Calculated properties

Si solute at the Mo(110)∥BLG coincidence-lattice interface, energetically preferred site, 1.12 nm² of interface per solute atom, supercell of 16:22 surface unit cells, rotated 6.2°, graphene strain -0.1% and -2.6%; r2SCAN+rVV10 (remark: an idealized interface, with no sites tried inside the graphene); closest Si-Mo separation at the solute atom: 2.59 Å; closest Si-C separation at the solute atom: 3.31 Å; q_Bader of the Si solute: -0.51 e; Hirshfeld magnetic moment of the Si solute: 0.00 μB; Voronoi volume V_V of solute Si: 16.7 Å3
Si at the coincidence interface of Mo(110) with N-terminated WC-type TaN(0001), most stable site, one solute atom per 1.05 nm², matched at 15:14 surface cells, rotated by 0.4°, TaN strained by 1.4% and -0.7%; r2SCAN (remark: an idealized interface, with no sites tried inside the TaN); closest Si-Mo separation at the solute atom: 2.63 Å; q_Bader of the Si solute: -0.58 e; Voronoi volume V_V of solute Si: 15.6 Å3